DFT results

| crystal | symmetry | system | functional | remark | result |
|---|---|---|---|---|---|
| D022 VAl3 | I4/mmm | +0.8% uniaxial strain along [100] | r²SCAN | without LO-TO splitting | top optical phonon 397 cm⁻¹ |
| BaSrMo2O8 | Pm | -0.8% biaxial strain in the (100) plane | GGA-PBEsol | - | lowest optical phonon at the zone centre (negative if imaginary) 43.28 cm⁻¹ |
| AuSr<sub>6</sub>N | C2/m, no. 12 | - | PET-MAD-S 1.6 (machine-learned potential) | - | volume 39.3 Å³ per atom |
| Sn<sub>3</sub>Ir<sub>3</sub>Ru<sub>3</sub>InMg<sub>2</sub> | Imm2, no. 44 | - | r²SCAN+SOC | - | computed band gap 0.00 eV |
| Tl<sub>2</sub>MgCaBr<sub>3</sub>Cl<sub>3</sub> | P1, no. 1 | - | evGW@r²SCAN | doubtful: the cells may differ in a second way, such as a distortion that only some of them made, so their differences needn't come from the stated change | computed band gap 6.15 eV |
| Ir<sub>3</sub>Ta | P6<sub>3</sub>/mmc, no. 194 | - | MACE-MPA-0 (machine-learned potential) | - | lowest optical phonon at the zone centre (negative if imaginary) 96.83 cm⁻¹ |
| NaNCO | R-3, no. 148 | under an applied pressure of 4 GPa | GGA-PBEsol | - | static permittivity 3.9 |
| Ga<sub>4</sub>BAs<sub>5</sub> | I-4, no. 82 | - | HISS | - | computed band gap 2.13 eV |
| AlTlMgSeTe<sub>3</sub> | P1, no. 1 | - | GGA-PBEsol | - | bulk modulus 27 GPa |
| HfCuInSe<sub>3</sub> | Cmcm, no. 63 | - | PET-OMat-S (machine-learned potential) | - | lowest optical phonon at the zone centre (negative if imaginary) 29.02 cm⁻¹ |
| AlGa<sub>2</sub>P<sub>2</sub>As | Cm, no. 8 | uniaxially strained by +0.8% along [100] | GGA-PBEsol | - | volume 21.1 Å³ per atom |
| PdSiS<sub>4</sub> | C2/m, no. 12 | - | r²SCAN+D3(BJ) | - | density 3.940 g/cm³; mean distance to the nearest neighbour 2.304 Å; lattice constant a 11.41 Å; lattice constant b 3.360 Å; lattice constant c 5.863 Å; β of the conventional cell 99.99 ° |
| PdNiV<sub>4</sub> | Cmmm, no. 65 | +3% biaxial strain parallel to (001) | r²SCAN | - | computed band gap 0.00 eV |
| Ag<sub>2</sub>Rh<sub>3</sub>Sb | P-3m1, no. 164 | - | r²SCAN+SOC | - | density of states within about 0.2 eV of the Fermi level 0.798 states/eV per atom |
| NbWCN | Pmma, no. 51 | in the unit cell of TaNbCN | GGA-PBEsol | - | density of states within about 0.2 eV of the Fermi level 0.293 states/eV per atom |
| InPd<sub>2</sub>Sr | P6<sub>3</sub>/mmc, no. 194 | uniaxially strained by -1% along [11-20] | r²SCAN | - | mean transverse strain 0.365 % |
| ordered CsCuTe<sub>0.75</sub>Se<sub>0.25</sub> | Cm, no. 8 | - | HSE06 | - | mean distance from Se to its 2 nearest neighbours 2.284 Å; mean distance from Te to its 2 nearest neighbours 2.457 Å |
| Ba2BiSbO5 | P21 | - | MACE-MPA-0+D3(BJ) (machine-learned potential) | - | bulk modulus 55 GPa |
| SrCs<sub>2</sub>F<sub>4</sub> | I4/mmm, no. 139 | -1% biaxial strain parallel to (001) | GGA-PBEsol | - | lowest optical phonon at the zone centre (negative if imaginary) 23.97 cm⁻¹; mean electronic relative permittivity 2.302; long-wavelength refractive index (mean over directions) 1.517; birefringence (extraordinary less ordinary index) 0.016 |
| 1T-TaSe2 | P-3m1 | +0.8% uniaxial strain along [11-20] | rev-vdW-DF2 | - | lowest optical phonon at the zone centre (negative if imaginary) 147.7 cm⁻¹ |
| InScYN<sub>3</sub> | Imm2, no. 44 | - | SCAN | doubtful: it includes the strain energy of another functional's geometry | energy of formation -1.35 eV per atom |
| ZrVAs | I4/mmm | - | SevenNet-l3i5 (machine-learned potential) | - | volume 16.6 Å³ per atom |
| AuRb<sub>2</sub>H<sub>5</sub> | I4mm, no. 107 | ε<sub>biax</sub> = +3.6% in the (001) plane, all other strains zero | HSE06 | - | lowest optical phonon at the zone centre (negative if imaginary) 53.75 cm⁻¹ |
| L12 FePt3 | Pm-3m | -0.8% biaxial strain in the (001) plane | PBEsol+DMFT | not the ground state | largest lasting moment of a d shell in the paramagnet 2.893 μB; largest instantaneous moment of a d shell 3.034 μB |